Simulation summary

BaRuO4F [P-1], (010) surface, ending in O over O, from the bulk band edges; HSE06; ionization energy 8.06 eV